DFT results

r²SCAN gives Ag4 Ni1 Y5 (P4/mmm) a hyperbolic bandwidth of 0.00 eV and an interband ε_2 averaged over 800–2500 nm of 25.
r²SCAN gives Ge1 Sc1 Ta1 (P4/nmm) (remark: metallic, and in good metals electrons carry most of the heat) a K/G of 2.42, a longitudinal acoustic velocity of 4.76 km s⁻¹, a v_t of 2.46 km s⁻¹, an average sound velocity of 2.75 km s⁻¹, a T_D of 307 K and a theoretical minimum κ_L of 0.76 W/(m·K).
HSE gives Fe1 I12 Tb7 (R-3) (remark: 4f moments left out) a maximum absolute site-projected moment within Fe spheres of 1.55 μ_B and a maximum absolute site-projected moment within Tb spheres of 0.12 μ_B.
r²SCAN+U predicts that Co3 O16 P4 V1 (Pm) has an opposite-spin valence band edge below the VBM of 0.44 eV and an E_CBM(opposite spin) − E_CBM of 0.03 eV.
r²SCAN + spin-orbit coupling predicts that Ba3SnP4 (Pnma) has a valence-band spin splitting of 0.00 meV, a coefficient α of the SOC-induced valence-band spin splitting of 0.00 eV Å, a conduction-electron spin splitting of 0.00 meV and a CB spin-splitting coefficient α of 0.00 eV Å.
r²SCAN predicts that Ca3 In2 Mg1 (P4/mmm) has a R(450 nm) of 58 %, a R(550 nm) of 61 %, a R(633 nm) of 59 % and a R(650 nm) of 60 %.
r²SCAN+rVV10 gives S1 Se3 Sr4 (R-3m) a m_e* of 0.40 m_e.
r²SCAN gives Bi2 C1 Sc2 Y2 (I4/mmm) an average partial charge on yttrium by Bader partitioning of 1.60 e, an average partial charge on scandium by Bader partitioning of 1.51 e, an average partial charge on carbon by Bader partitioning of -2.32 e and an average partial charge on bismuth by Bader partitioning of -1.95 e.
r²SCAN predicts that SrNi5B2 (Immm) has a formation energy of -0.21 eV per atom.
r²SCAN gives Fe1 Mg4 Rh5 (P4/mmm) a real relative permittivity (n² − k²) at 633 nm of -4.1 and an ε_2 at 633 nm of 16.
r²SCAN predicts that Fe4 Hf5 In1 (P4/mmm) has an avg. Bader vol. (Hf) of 14.9 Å3, an avg. Bader vol. (Fe) of 17.4 Å3 and an avg. Bader vol. (In) of 24.5 Å3.
r²SCAN gives Sb4 Ti3 Zr1 (R3) a bulk modulus K of 109 GPa.
r²SCAN+U predicts that MnGa2O4 (Fd-3m) has an antiferromagnetic transition temperature of 51 K, a mean-field estimate of the ordering temperature of 84 K, a θ_CW of -100 K, a spin-wave bandwidth of 8.4 meV and a maximum magnon propagation speed of 2.7 km s⁻¹. In experiments on it, the Néel temperature is 33 K (spinel) and the Curie-Weiss temperature is -128 K (spinel, by extrapolation, magnetic susceptibility).
r²SCAN+U+rVV10 gives Cl5 Fe1 Rb3 (I422) a total magnetic moment per atom of 0.00 μ_B/atom.
r²SCAN gives titanyl fluoride (P4/mmm) a size of the O NMR quadrupolar coupling C_Q of 0.461 MHz, a highest zero-field quadrupole resonance frequency of the O nuclei of 0.138 MHz, a V_zz(F) of 10.5 ×10²¹ V/m² and an asymmetry parameter η of the F EFG tensor of 0.55.
r²SCAN predicts that Pt3B (P2221) has a V_zz(B) of 0.57 ×10²¹ V/m², an asymmetry parameter η of the B EFG tensor of 0.55, a size of the B NMR quadrupolar coupling C_Q of 0.563 MHz and a highest zero-field quadrupole resonance frequency of the B nuclei of 0.295 MHz.
r²SCAN+rVV10 shifted to the HSE06 gap predicts that RbYCuCl5 (C2/c) has a principal index of refraction at λ = 589 nm with vibration direction 26° from c of 1.73, a refractive index at 589 nm for light polarized at 47° to a of 1.78 and an index of refraction for b-polarized light (589 nm) of 1.79.
r²SCAN gives Mo1 N6 Th3 (Cmc2_1) a formation energy of -1.63 eV per atom.
r²SCAN+U gives Cs5PuO6 (C2/m) a 2p orbital population per O atom (occupied states) of 4.8 and an occupied O 2p band centre relative to the VBM of -1.39 eV.
r²SCAN predicts that Ir7 Mg4 Si6 (Im-3m) (remark: metallic, and in good metals electrons carry most of the heat) has a K/G of 2.07, a longitudinal acoustic velocity of 5.40 km s⁻¹, a v_t of 2.93 km s⁻¹, an average sound velocity of 3.27 km s⁻¹, a T_D of 396 K and a theoretical minimum κ_L of 1.0 W/(m·K).
r²SCAN predicts that Ga1 Nb1 Ni1 (P-6m2) has a Fermi-level DOS projected onto Nb 4d orbitals (per eV per Nb atom) of 0.74, a Fermi-level DOS projected onto Ni 3d orbitals (per eV per Ni atom) of 0.51, a Fermi-level DOS projected onto Ga 4s orbitals (per eV per Ga atom) of 0.020 and a Fermi-level DOS projected onto Ga 4p orbitals (per eV per Ga atom) of 0.18.
r²SCAN + spin-orbit coupling gives Ag1 Br8 Ga2 Rb1 (P-3) a valence-band spin splitting of 0.00 meV, a coefficient α of the SOC-induced valence-band spin splitting of 0.00 eV Å, a conduction-electron spin splitting of 0.00 meV and a CB spin-splitting coefficient α of 0.00 eV Å.
r²SCAN+rVV10 predicts that C12H20Ge2O2 (P2_1/c) has a cell volume per atom of 10.0 Å³ per atom.
r²SCAN predicts that Ca2 F8 Rh1 (C2/m) has an opposite-spin valence band edge below the VBM of 0.28 eV and an E_CBM(opposite spin) − E_CBM of 1.90 eV.